Calculated properties

Within PET-OMAD-S+D3(BJ) (machine-learned potential), BaBi₂O₄ (No. 12) (+2.4% equibiaxial strain in (100), other strain components zero) (remark: without LO-TO splitting) is found to have a highest Γ-point phonon frequency of 632 1/cm.
ordered Mg₀.₂Hg₀.₆Zn₀.₂Te (No. 160) (under 6 GPa) was studied in PET-OMat-S (machine-learned potential) (remark: without LO-TO splitting), where its highest Γ-point phonon frequency equals 300 1/cm.
Within DFT (PBEsol), TaAu (No. 221) (1/1 superlattice) is found to have a N(E) within ~0.4 eV of E_F of 1.185 states/eV per atom, an isotropically averaged Drude plasma energy of 3.855 eV and a direction-averaged resistivity scaling figure of merit (ρ_0λ) of 10.38 10⁻¹⁶ Ω m².
Within r2SCAN meta-GGA, Sc4AsP2Te (Cmmm) is found to have a N(E) within ~0.2 eV of E_F of 0.256 states/eV per atom, a G_VRH of 61.62 GPa, a Hill-averaged Young's modulus of 150.8 GPa, a Poisson's ratio ν_H in the Hill approximation of 0.223, a longitudinal sound velocity v_l (polycrystalline) of 6.248 km s⁻¹ and an isotropic aggregate V_S of 3.729 km s⁻¹.
LiTiRhSn (No. 216) was studied in DFT (PBEsol), where its computed energy gap equals 1.0 eV.
Within HSE06+BSE, Cs2LiAlCl6 (Fm-3m) (+1.5% biaxial strain in the (111) plane) is found to have an exciton binding energy (lowest direct state) of 0.883 eV and a BSE refractive index at 589 nm of 1.860.
BaO₄ (No. 15) was studied in MACE-MPA-0 (machine-learned potential), where its cell volume per atom equals 15 Å³ per atom.
Within DFT (PBEsol), Au₃NbTe₄ (No. 215) (-3% equibiaxial strain in (110), other strain components zero) is found to have a computed energy gap of 0.9 eV.
CsLuCdBr₆ (No. 149) was studied in r2SCAN meta-GGA, where its lowest zone-center optical phonon frequency (negative if imaginary) equals 33.70 1/cm.
HfNbN₂ (No. 25) was studied in r2SCAN meta-GGA, where its ΔE_f equals -1.4 eV atom⁻¹.
ordered Ge₀.₅Si₀.₅O₂ (No. 65) (biaxially strained by +0.8% in the (010) plane) was studied in r2SCAN meta-GGA, where its computed energy gap equals 3.8 eV.
ZrWAg (P4/nmm) was studied in rev-vdW-DF2, where its cell volume per atom equals 18 Å³ per atom.
Within DFT (PBEsol), NaIrS₂ (No. 160) is found to have a CBM effective mass of 0.34 m₀.
Within HSE06 hybrid DFT, TiNbIn (I4mm) is found to have a lowest zone-center optical phonon frequency (negative if imaginary) of 167.0 1/cm.
Within DFT-LDA, LaIrPt (No. 74) is found to have a ΔE_f of -0.9 eV atom⁻¹.
Within DFT (PBEsol), ordered Hg₀.₂₅Zn₀.₇₅S₀.₇₅Te₀.₂₅ (No. 160) (+1.6% uniaxial deformation along [11̄00], cell otherwise fixed) is found to have a lowest zone-center optical phonon frequency (negative if imaginary) of 11.03 1/cm.
Within vdW-DF2, B19 WIr (-2.25% equibiaxial strain in (010), other strain components zero) is found to have a N(E) within ~0.2 eV of E_F of 0.667 states/eV per atom, a mean magnitude of the group velocity on the Fermi surface of 5.509 10⁵ m/s, an elastic strain energy of 37.69 meV/atom and a mean in-plane stress (negative in compression) of -17.37 GPa.
ordered Al₀.₂₅Ga₀.₇₅OF (No. 156) was studied in r²SCAN+D3(BJ), where its cell volume per atom equals 11 Å³ per atom.
CaScCu2Pb2 (P-3m1) was studied in r2SCAN meta-GGA, where its unit-cell edge length a equals 4.503 Å, its unit cell dimension c equals 7.595 Å, its calculated density equals 7.801 g/cm³, its avg. NN distance r_NN equals 2.808 Å, its distance from calcium to the closest atom in its first coordination shell equals 3.284 Å and its longest Ca bond length in the first coordination shell equals 3.797 Å.
Within DFT (PBEsol), CuAg (No. 227) is found to have a G_VRH of 48.02 GPa, a Hill-averaged Young's modulus of 128.9 GPa, a single-crystal elastic constant C11 of 170.8 GPa, a single-crystal elastic constant C12 of 119.4 GPa, a single-crystal elastic constant C44 of 72.88 GPa and a Poisson's ratio ν_H in the Hill approximation of 0.343.
Within r2SCAN meta-GGA, Sc₃Ni₂Cd (No. 123) is found to have a K_0 of 94 GPa.
Within DFT (PBEsol), K₂PtTe₂ (No. 71) is found to have a static k value of 11.
Within r2SCAN meta-GGA, WFe₂Ni (No. 123) (under 2.5 GPa) is found to have a volume strain ε_V of -1.059 %.
Within PET-OMat-S (machine-learned potential), Mg₂LaInSi (No. 107) is found to have a single-crystal elastic constant C44 of 38.35 GPa, a Poisson's ratio ν_H in the Hill approximation of 0.254, a longitudinal sound velocity v_l (polycrystalline) of 4.663 km s⁻¹, an isotropic aggregate V_S of 2.677 km s⁻¹ and a θ_D^el of 306.3 K.